r2SCAN gives Ge1 Mo5 V6 [Immm] an incompressibility of 226 GPa.